First-principles data

- bare C54-TiSi2(001), surface Ti atom (bonded to 6 Si, and to O of the adsorbate; 0.1 Å below the adsorbate-free surface's top heavy atom) beside reacted Mo(CO)6 (split into C6MoO5 (on Si and Ti) and O (on Si and Ti)), coverage 0.64 per nm²: r²SCAN ΔSCF on r²SCAN+rVV10 geometries (remark: its lab check passed, but had no case like this; the thin slab distorts; the surface is metastable, as it has a lower form; its calibration, in a metal, may not carry over; other products may be lower) Ti 2p3/2 core-level binding energy (CLBE, Fermi-level reference, aligned to one measured peak) 453.78 eV
- hydroxylated anatase TiO2(001) slab with 4.7 terminally bound OH per nm² of surface, surface Ti atom (bonded to 6 O; 1.5 Å below the adsorbate-free surface's top heavy atom) beside the adsorbed product of the step O-H* + Ti(OMe)4 → O-Ti(OMe)3* + MeOH, surface concentration Γ = 0.78 nm⁻²: r²SCAN ΔSCF on r²SCAN+rVV10 geometries (remark: its lab check passed, but had no case like this; the real surface's full reconstruction is left out; its calibration, in a metal, may not carry over; the product may have lower forms; less sure, as electrons probably drifted into a level that the hole pulls down; less sure for a transition metal in a compound) Ti 2p3/2 BE (vs. E_vac of the adsorbate-free surface, one-point calibration to experiment) 463.53 eV
- bare Ti(0001), surface Ti atom (bonded to 9 Ti, and to 2 O of the adsorbate; 0.2 Å above the adsorbate-free surface's top heavy atom; one of 2 alike) beside reacted RuO4 (split into ORu (on Ti) and 3 × O (on Ti)), coverage 0.84 per nm²: r²SCAN ΔSCF on r²SCAN+rVV10 geometries (remark: its lab check passed, but had no case like this; other products may be lower) Ti 2p3/2 core-level binding energy (CLBE, Fermi-level reference, aligned to one measured peak) 454.25 eV, Ti 2p3/2 relative binding energy (substrate line set to zero) 0.52 eV, Ti 2p3/2 CLS in the initial-state approximation, relative to the substrate peak 0.50 eV, Ti 2p3/2 XPS shift due to final-state effects, measured from the substrate's own peak 0.02 eV
- pristine TiN(100), surface Ti atom (bonded to 5 N, and to Co of the adsorbate; level with the adsorbate-free surface's top heavy atom) beside the adsorbed product of the step CCTBA → CO* + C11H10Co2O5* (CCTBA dissociates at its Co-C bond), surface concentration Γ = 0.86 nm⁻²: r²SCAN ΔSCF on r²SCAN+rVV10 geometries (remark: its lab check passed, but had no case like this; its calibration, in a metal, may not carry over; the product may have lower forms) Ti 2p3/2 core-level binding energy (CLBE, Fermi-level reference, aligned to one measured peak) 455.01 eV